DFT results

Q: What does optB88-vdW//r2SCAN+rVV10 give for the reaction O-[C3H9Si]* + SiH(NMe2)3 → O-SiH(NMe2)2* + [C3H9Si]NMe2 (SiH(NMe2)3 = tris(dimethylamino)silane) at a full inhibitor layer of (dimethylamino)trimethylsilane (bound by SiMe3(NMe2) + H* → SiC3H9* + C2H7N; 2.8 per nm²) on amorphous SiO2 with 4.1 OH per nm² (1.45 nm² cell) (remark: not checked against measurements; one patch of a glass that a learned potential made; the slab has a lower form)?
A: The transition-state energy referenced to the reactants at infinite separation is 1.90 eV, the energy barrier with respect to the adsorbed state is 2.76 eV, the reaction energy with the products still adsorbed, referenced to the separated reactants is 1.38 eV and the reaction energy from the separated reactants to the separated products is -0.03 eV.

Q: What does rev-vdW-DF2//r2SCAN+rVV10 give for the reaction [C4H7O]* + Hf(NMe2)4 → NMe2* + [C4H7O]Hf(NMe2)3* (Hf(NMe2)4 = tetrakis(dimethylamido)hafnium) at a full inhibitor layer of butanal (bound by butanal → C4H7O* + ½ H2; 3.8 per nm²) on bare (0001) face of ruthenium (A = 1.57 nm² per cell) (remark: not checked against measurements; from a constrained structure, not a true saddle)?
A: The transition-state energy referenced to the reactants at infinite separation is 0.93 eV and the energy barrier with respect to the adsorbed state is 1.56 eV.